- ScPtSn in P63mc, (10-10) surface, 7.8 Å film: MGGAC electronic DOS in a window of about ±0.2 eV centered on the Fermi energy 0.681 states/eV per atom
- (001) Sn4Au2Ni surface in C2/m, 11.5 Å film: HSE06 electronic DOS in a window of about ±0.2 eV centered on the Fermi energy 0.341 states/eV per atom
- (10-10) PdRhAs surface in P-62m, 22.3 Å film: mBEEF electronic DOS in a window of about ±0.2 eV centered on the Fermi energy 0.304 states/eV per atom
- (10-10) NiScLaP2 surface in P63mc, 6.9 Å film: r2SCAN electronic DOS in a window of about ±0.2 eV centered on the Fermi energy 0.547 states/eV per atom
- Mg6IrPd2 in P-3m1, (10-10) surface, 7.9 Å film: SCAN+rVV10 (remark: doubtful) electronic DOS in a window of about ±0.2 eV centered on the Fermi energy 0.394 states/eV per atom
- LaNi2SbN in Cmcm, (100) surface, 7.5 Å film: r2SCAN electronic DOS in a window of about ±0.2 eV centered on the Fermi energy 0.642 states/eV per atom
- (100) InZnAu4Sr surface in I-4m2, 10.6 Å film: r2SCAN (remark: doubtful) electronic DOS in a window of about ±0.2 eV centered on the Fermi energy 0.270 states/eV per atom
- Co5Fe, slab cut parallel to the (010) plane, about 10 Å thick: r2SCAN electronic DOS in a window of about ±0.2 eV centered on the Fermi energy 0.615 states/eV per atom, spin polarisation of the electronic states near the Fermi level -69.11 %, maximum local spin moment 2.937 μB
- 1T'-tungsten(IV) telluride in P21/m, 2D sheet, 4 layers: HSE06+D3(BJ) electronic DOS in a window of about ±0.2 eV centered on the Fermi energy 0.095 states/eV per atom
- Mg3Ir2Cu in Cmmm: r2SCAN electronic DOS in a window of about ±0.2 eV centered on the Fermi energy 0.225 states/eV per atom
- GeBiTe3 in P21/m: r2SCAN+rVV10 electronic DOS in a window of about ±0.2 eV centered on the Fermi energy 0.485 states/eV per atom
- RhIr2Fe, slab cut parallel to the (100) plane, about 8 Å thick ({110} on the underlying tetragonal axes), with Co for the outermost Fe: r2SCAN electronic DOS in a window of about ±0.2 eV centered on the Fermi energy 0.900 states/eV per atom, spin polarisation of the electronic states near the Fermi level -9.27 %, maximum local spin moment 3.259 μB